When an O atom (bonded to 1 In, 1 Ga and 2 Zn; 3.41 Å from the defect) at an O vacancy (charge 0; the missing O was bonded to 3 In and 1 Ga; nearest metals In at 2.0 Å, In at 2.1 Å, In at 2.3 Å, Ga at 2.6 Å and In at 3.5 Å) in amorphous oxide with a metal composition of In:Ga:Zn = 5:1:3 is calculated with r²SCAN (remark: not checked against measurements; a learned potential made the glass; it may ionize in a larger cell; with the core hole its sign may differ), the initial-state ΔBE(O 1s) vs. the O mean in the defect-free film is 0.27 eV and the initial-state O 1s core-level binding energy shift relative to the same atom in the defect-free structure is -0.11 eV.

When an O atom (bonded to 2 In and 1 Ga; 3.09 Å from the defect) at an O vacancy (charge 0; the missing O was bonded to 1 In and 2 Ga; nearest metals Ga at 1.4 Å, Ga at 1.5 Å, In at 2.3 Å, In at 3.3 Å and In at 3.7 Å) in amorphous InGaZnO4 (cooled at 270 K/ps) is calculated with HSE06 on r2SCAN geometries (remark: such values missed their lab check; a learned potential made the glass; includes a lasting rearrangement of the glass), the oxygen-17 quadrupolar coupling C_Q is 5.57 MHz.

We ran r²SCAN on a Ga atom (neighbours O at 1.84, 1.85, 1.86 and 1.88 Å; nearest metal Ga at 3.10 Å; 4.0 Å from the defect) at an O vacancy (charge +1; the missing O was bonded to 3 Ga; nearest metals Ga at 1.7 Å, Ga at 1.9 Å, Ga at 2.0 Å, Ga at 3.1 Å and Ga at 3.4 Å) in amorphous-phase Ga<sub>2</sub>O<sub>3</sub> (remark: a learned potential made the glass; this form is never the stable one in HSE06) and found that its s-orbital spin population in the atom's PAW sphere is 0.006 electrons, its on-site p spin magnetisation within the PAW radius is 0.005 electrons and its d contribution to the atomic spin moment inside the PAW sphere is 0.000 electrons.

We ran GGA-PBEsol on the band of the wag of NH2 bonded to Si (mixed with the Si-N stretch of NH2 bonded to Si; the lower in wavenumber of 2 such; one mode per cell) at the reacting site after the step N-H* + MoO2Cl2 → N-MoO2Cl* + HCl on Si(100)-(2×1):H,NH<sub>2</sub> (one of each per dimer, NH<sub>2</sub> at the same end of every dimer in a row) (1.2 nm² cell) (remark: the product may have lower forms) and found that its harmonic vibrational wavenumber ν̃ is 448 cm^-1.